DFT results

Formula	Space group	Theory	Result
PdAsS	Pnma, No. 62	DFT (r2SCAN)	density 5.69 g/cc; signed distance to the hull of all other phases (positive above) 271 meV/atom; cohesive energy of the solid 3.45 eV per atom; DOS at E$_F$ 0.44 per eV per atom
CaInF3	R-3c	DFT (r2SCAN)	density 4.07 g/cc; cohesive energy of the solid 4.58 eV per atom